## RhCuSi [P4/nmm]
HSE06 hybrid DFT results
calculated electronic band gap: 0.00 eV